| compound | symmetry | system | theory | remark | softest optical mode frequency at q = 0 (negative if unstable) [1/cm] |
|---|---|---|---|---|---|
| tetragonal Cd₇S₅Se₂ | I-4m2, tetragonal | - | PET-OMAD-S (machine-learned potential) | - | 28.64 |
| rhombohedral Zn₂RbBO₃H₂ | R32, rhombohedral | - | SevenNet-0 (machine-learned potential) | doubtful: it relaxed to a cell whose proportions differ from the given one's by over 8% | 35.81 |
| cubic BaCsI₃ | Pm-3m, cubic | - | SevenNet-0+D3(BJ) (machine-learned potential) | - | 10.43 |
| rhombohedral ordered Sn₀.₁₂₅Si₀.₈₇₅ | R3, rhombohedral | on the lattice of GeSi7 | PBE | - | 89.92 |